DFT results

| formula | symmetry | expt. | functional | theoretical Vickers hardness (Hv, empirical model) [GPa] | polycrystalline longitudinal sound velocity [km s⁻¹] | transverse acoustic velocity vT in polycrystalline form [km s⁻¹] | θD^el [K] |
|---|---|---|---|---|---|---|---|
| GaSb-I | - | Knoop hardness 448 kgf/mm² (single crystal), longitudinal speed of sound 4.3 km/s, transverse speed of sound 2.52 km/s, Debye temperature 266.1 K (zincblende, from elastic constants, referred to 0 K) | vdW-DF-cx | 4.398 | 4.020 | 2.298 | 247.9 |
| zinc-blende GaAs | F-43m | Knoop hardness 7.35 GPa (300 K), longitudinal speed of sound 5.09 km/s (298 K), transverse speed of sound 3.35 km/s (single crystal, 300 K, piezoelectrically active shear mode), Debye temperature 344 K (cubic) | GFN1-xTB (tight binding) | 4.498 | 4.375 | 2.444 | 280.5 |